First-principles data

We ran PBE on zinc-blende SiGe in F-43m (remark: doubtful) and found that its static permittivity is 15.7.